First-principles data

Crystal; Method; Remark; Energy of formation per atom [eV/atom]
amorphous Sb13Ga12Se47.2Te27.8; r²SCAN+D3; a learned potential made the glass; -0.194